DFT results

We ran r2SCAN on monoclinic InYLa2O6 (No. 14) and found that its rms displacement along one axis at 0 K (La) is 0.035 Å, its rms displacement along one axis at 0 K (Y) is 0.034 Å, its rms displacement along one axis at 0 K (In) is 0.032 Å and its rms displacement along one axis at 0 K (O) is 0.061 Å.

When electrons in rhombohedral InCuTeS (No. 160) is calculated with r2SCAN + spin-orbit coupling (remark: The undoped crystal's own electrons and holes change the coefficient by 10 μV/K or more up to 10²⁰ per cm³ at 300 K, up to 10²¹ at 600 K and up to 10²¹ at 900 K, and the second set's often at heavier doping and lower temperature too. Those values hang on the overlap, and on giving electrons and holes the same relaxation time. r2SCAN can close a real gap. HSE06 gives these bands no gap), the Seebeck coefficient at 600 K (doping 1e+18 per cm³) is -30 μV/K, the Seebeck coefficient at 600 K (doping 1e+19 per cm³) is -30 μV/K, the Seebeck coefficient at 600 K (doping 1e+20 per cm³) is -33 μV/K and the Seebeck coefficient at 600 K (doping 1e+21 per cm³) is -54 μV/K.

When orthorhombic Zr2Se (No. 58) (at 600 K) is calculated with r2SCAN (remark: metallic, and in good metals electrons carry most of the heat; the lattice part leaves out scattering by electrons, so may be too high), the lattice thermal conductivity within one 100 nm grain (a) is 1.8 W/(m K), the lattice thermal conductivity within one 100 nm grain (b) is 1.9 W/(m K) and the lattice thermal conductivity within one 100 nm grain (c) is 3.8 W/(m K).

We ran r2SCAN + spin-orbit coupling on electrons in orthorhombic ScBi3O7 (No. 20) (remark: The undoped crystal's own electrons and holes change the coefficient by 10 μV/K or more up to 10²⁰ per cm³ at 300 K, up to 10²¹ at 600 K and up to 10²¹ at 900 K, and the second set's often at heavier doping and lower temperature too. Those values hang on the overlap, and on giving electrons and holes the same relaxation time. r2SCAN can close a real gap. HSE06 gives these bands a gap of 0.12 eV) and found that its Seebeck coefficient at 600 K (doping 1e+18 per cm³) is -41 μV/K, its Seebeck coefficient at 600 K (doping 1e+19 per cm³) is -43 μV/K, its Seebeck coefficient at 600 K (doping 1e+20 per cm³) is -63 μV/K and its Seebeck coefficient at 600 K (doping 1e+21 per cm³) is -67 μV/K.

We ran r2SCAN + spin-orbit coupling on monoclinic NbO2 (No. 13) (remark: The undoped crystal's own electrons and holes change the coefficient by 10 μV/K or more up to 10²¹ per cm³ at 300 K, up to 10²¹ at 600 K and up to 10²¹ at 900 K, and the second set's often at heavier doping and lower temperature too. Those values, of which some even have their sign reversed, hang on the overlap, and on giving electrons and holes the same relaxation time. r2SCAN can close a real gap) and found that its undoped conductivity over relaxation time (best conducting, 300 K) is 75 ×10¹⁸ per Ω m s, its undoped conductivity over relaxation time (best conducting, 600 K) is 83 ×10¹⁸ per Ω m s, its undoped conductivity over relaxation time (best conducting, 900 K) is 92 ×10¹⁸ per Ω m s, its undoped conductivity over relaxation time (second, 300 K) is 38 ×10¹⁸ per Ω m s, its undoped conductivity over relaxation time (second, 600 K) is 42 ×10¹⁸ per Ω m s and its undoped conductivity over relaxation time (second, 900 K) is 48 ×10¹⁸ per Ω m s.

We ran HSE06 + spin-orbit coupling on holes in hieratite (K2SiF6) (remark: The holes are so heavy that they may hop rather than move in bands, which the calculation assumes) and found that its Seebeck coefficient at 900 K (doping 1e+18 per cm³) is 910 μV/K, its Seebeck coefficient at 900 K (doping 1e+19 per cm³) is 712 μV/K, its Seebeck coefficient at 900 K (doping 1e+20 per cm³) is 514 μV/K and its Seebeck coefficient at 900 K (doping 1e+21 per cm³) is 314 μV/K.

We ran r2SCAN on SnTa3S6 (P63/mcm) and found that its resistivity rise at 300 K is 0.37 % per K, its resistivity at 77 K is 12 μΩ cm, its resistivity of 8nm wire along best of three axes at 300 K is 70 μΩ cm, its current weighted mean free path at 300 K is 5.4 nm, its Drude lifetime at 300 K is 12 fs and its electronic thermal conductivity by Wiedemann Franz at 300 K is 10 W/(m K).

When tetragonal Zr3PbO8 (No. 121) (at 300 K) is calculated with r2SCAN, the frequency below which heat is carried in 100 nm grains (50%) is 134 cm-1 and the frequency below which heat is carried in 100 nm grains (90%) is 433 cm-1.

We ran r2SCAN+rVV10 and r2SCAN on orthorhombic LiNH3I (No. 36) and found that its strongest infrared line is 434 cm-1, its strongest infrared line's intensity is 163 km/mol, its total infrared intensity is 1407 km/mol and its highest polar longitudinal frequency is 3530 cm-1.

We ran r2SCAN on rhombohedral TiBaF6 (No. 166) (remark: has imaginary modes; without LO-TO splitting) and found that its highest zone-center phonon frequency is 617 cm⁻¹.

When cubic Cr4AlCuSe8 (No. 216) (at 600 K) is calculated with r2SCAN, the frequency below which heat is carried in 100 nm grains (50%) is 56 cm-1 and the frequency below which heat is carried in 100 nm grains (90%) is 118 cm-1.

When holes in orthorhombic WBi2O6 (No. 41) is calculated with r2SCAN + spin-orbit coupling, the Seebeck coefficient at 900 K (doping 1e+18 per cm³) is 814 μV/K, the Seebeck coefficient at 900 K (doping 1e+19 per cm³) is 616 μV/K, the Seebeck coefficient at 900 K (doping 1e+20 per cm³) is 418 μV/K and the Seebeck coefficient at 900 K (doping 1e+21 per cm³) is 224 μV/K.

We ran r2SCAN on orthorhombic PdSeO3 (No. 62) (at 600 K) and found that its lattice thermal conductivity (a) is 2.5 W/(m K), its lattice thermal conductivity (b) is 5.4 W/(m K) and its lattice thermal conductivity (c) is 1.5 W/(m K).

We ran r2SCAN on hexagonal SrLiPO4 (No. 169) and found that its strongest infrared line is 998 cm-1, its strongest infrared line's intensity is 836 km/mol, its total infrared intensity is 3959 km/mol and its highest polar longitudinal frequency is 1115 cm-1.

We ran r2SCAN on monoclinic Sr3B2S6 (No. 15) and found that its highest polar longitudinal frequency is 888 cm-1.

We ran r2SCAN on pyrite-type MgO2 (at 300 K) and found that its median free path (heat carriers) is 35 nm, its median speed (heat carriers) is 4.6 km/s and its median lifetime (heat carriers) is 8.5 ps.

We ran r2SCAN and r2SCAN+rVV10 on demicheleite-(I) (BiSI) and found that its highest polar longitudinal frequency is 299 cm-1.

When WSeS (P-3m1) (at 300 K) is calculated with r2SCAN+rVV10, the lattice thermal conductivity (a) is 81 W/(m K), the lattice thermal conductivity (b) is 81 W/(m K) and the lattice thermal conductivity (c) is 2.4 W/(m K).

When olivine-type TmNaGeO4 (at 300 K) is calculated with r2SCAN, the median free path (heat carriers) is 42 nm, the median speed (heat carriers) is 2.7 km/s and the median lifetime (heat carriers) is 15 ps.

When rhombohedral MoV2TiO6 (No. 146) is calculated with r2SCAN+U and HSE06 (remark: signs depend on the cell's orientation), the piezoelectric strain coefficient (d11) is 14.9 pC/N, the piezoelectric strain coefficient (d14) is 35.2 pC/N, the piezoelectric strain coefficient (d15) is -51.1 pC/N, the piezoelectric strain coefficient (d22) is -9.0 pC/N, the piezoelectric strain coefficient (d31) is 0.4 pC/N and the piezoelectric strain coefficient (d33) is -0.6 pC/N.

We ran r2SCAN + spin-orbit coupling on holes in monoclinic La3ONS2 (No. 12) and found that its Seebeck coefficient at 300 K (doping 1e+18 per cm³) is 716 μV/K, its Seebeck coefficient at 300 K (doping 1e+19 per cm³) is 518 μV/K, its Seebeck coefficient at 300 K (doping 1e+20 per cm³) is 323 μV/K and its Seebeck coefficient at 300 K (doping 1e+21 per cm³) is 143 μV/K.

We ran r2SCAN on γ′-Ni3Al (Pm-3m) and found that its mean on site force constant (Ni) is 162 N/m and its mean on site force constant (Al) is 150 N/m.

We ran r2SCAN+rVV10 on orthorhombic In2Ba3P4 (No. 58) and found that its mean on site force constant (Ba) is 71 N/m, its mean on site force constant (In) is 114 N/m and its mean on site force constant (P) is 100 N/m.

When B2 YIn (Pm-3m) is calculated with r2SCAN, the plasma energy is 3.7 eV, the root mean square Fermi speed is 0.56 ×10⁶ m/s, the coupling weighted logarithmic mean phonon energy is 9.5 meV, the coupling weighted root mean square phonon energy is 12 meV, the lambda times mean square phonon energy is 39 meV² and the phonon energy below which half of lambda lies is 9.8 meV.